DFT results

bare Cu(111) surface, tetrakis(dimethylamido)hafnium adsorbed on a full inhibitor layer of 1,3-diisopropylimidazol-2-ylidene (bound by IiPr → IiPr*; 1.3 per nm²), cell footprint 1.48 nm² / transition-state theory on r2SCAN+rVV10 (remark: not checked against measurements; with estimated vibrations) / Arrhenius E_des for intact molecular desorption at 250 °C 0.80 eV / log10 of the prefactor of molecular desorption in s⁻¹ at 250 °C 19.1 / lg(k_des/s⁻¹), molecular desorption, T = 150 °C 9.5 / lg(k_des/s⁻¹), molecular desorption, T = 250 °C 11.4 / lg(k_des/s⁻¹), molecular desorption, T = 350 °C 12.6
bare W(110) surface, reaction HfCpCl3 → Hf(C5H5)Cl2* + Cl* (HfCpCl3 = trichloro(cyclopentadienyl)hafnium) at a full inhibitor layer of aniline (bound by aniline → C6H6N* + ½ H2; 2.7 per nm²), cell footprint 1.48 nm² / rev-vdW-DF2//r2SCAN+rVV10 (remark: not checked against measurements) / reaction energy before product desorption, relative to the separated reactants -0.68 eV
OH-terminated amorphous HfO2 (6.7 OH nm⁻²), reaction O-H* + HfCl4 → O-HfCl3* + HCl at a full inhibitor layer of CF3C2H4SH (bound by CF3C2H4SH + OH* → C3H4SF3* + H2O; 3.3 per nm²), 1.19 nm² supercell, gas pressure 10 Pa / transition-state theory on r2SCAN+rVV10 (remark: not checked against measurements; one patch of a glass that a learned potential made; the separated products may be too high; with estimated vibrations) / Arrhenius activation energy for desorption of the gaseous product at 250 °C 0.30 eV / log10 of the product desorption prefactor in s⁻¹ (250 °C) 14.2 / common logarithm of k_des in s⁻¹ for the volatile product at 250 °C 11.3
methylated amorphous SiO2 (a model of SiOCH), with 2.8 Si-CH3 and 1.4 OH per nm², reaction O-[C3H9Si]* + TiI4 → O-TiI3* + [C3H9Si]I at a full inhibitor layer of (dimethylamino)trimethylsilane (bound by SiMe3(NMe2) + H* → SiC3H9* + C2H7N; 0.7 per nm²), 1.45 nm² cell, gas at 10 Pa / transition-state theory on HSE06-D3(BJ)//r2SCAN+rVV10 (remark: not checked against measurements; one patch of a glass that a learned potential made; the slab may have a lower form; with estimated vibrations) / decadic logarithm of the rate coefficient in s⁻¹ for reaction out of the adsorbed state at 400 °C -2.7